Calculated properties

Calculations on CaPbCoF6 (space group No. 163) with r2SCAN+U yield a nearest-neighbour Co–F distance of 2.05 Å, a nearest-neighbour Ca–F distance of 2.25 Å and a nearest-neighbour Pb–F distance of 2.47 Å.

Calculations on Sn3Te2Se (space group No. 71) with r2SCAN+rVV10 yield a nearest-neighbour Sn–Se distance of 3.01 Å and a nearest-neighbour Sn–Te distance of 3.13 Å.

Calculations on LaMg3Rh (space group No. 11) with r2SCAN yield a nearest-neighbour La–Rh distance of 2.69 Å and a nearest-neighbour Mg–Rh distance of 2.74 Å.

Calculations on perovskite-type GdRh3B with r2SCAN yield a nearest-neighbour Rh–B distance of 2.10 Å and a nearest-neighbour Gd–Rh distance of 2.96 Å.